compound	symmetry	case	functional	remark	result
Ga4N3As	P3m1	-1.5% biaxial strain in the (10-10) plane	MS-PBEl	-	D(E) averaged from about 0.2 eV below to about 0.2 eV above E_F 0.084 states/eV per atom
TaWTi2C4	Pmm2	-	r2SCAN-L	-	calculated VBM–CBM gap 0.00 eV
Bi2La2LuPSbY	Pm, no. 6	-	vdW-DF-cx	doubtful: it includes the strain energy of another functional's geometry	formation energy -1.12 eV atom⁻¹
Ag5Ba2BiS4Se2	C2/m, no. 12	-	GGA-PBEsol	-	calculated VBM–CBM gap 0.85 eV
K2NbSbO6	Fm-3m	on the lattice of K2NbBiO6	DSH	-	calculated VBM–CBM gap 3.97 eV
AsCdHgI3Zn	Pm, no. 6	-	r²SCAN	-	average volume per atom 36.6 A^3/atom
TaTiHf3NbSi4	Pm	-	r²SCAN	-	Nb–neighbour distance averaged over the 6 closest atoms 2.685 Å; Hf–neighbour distance averaged over the 6 closest atoms 2.719 Å
barium ruthenium hydride (Ba2RuH6)	Fm-3m, no. 225	-	r²SCAN	-	CBM effective mass 1.11 m₀
CrB-type vanadium monoboride	Cmcm, no. 63	-1.6% uniaxial strain along [010]	HISS	-	lowest zone-center optical phonon frequency (negative if imaginary) 245.1 cm⁻¹
Cs3TaS4	I-43m	-	HSE	-	formation energy -1.38 eV atom⁻¹
hafnium zirconium nickel antimonide (Hf2ZrNi4Sb4)	I-42m, no. 121	-	r2SCAN+rVV10	-	CBM effective mass 1.25 m₀
Ac4BrClN2O2	Cm, no. 8	-	MACE-MPA-0 (machine-learned potential)	-	θ_D from the mean sound velocity 214.5 K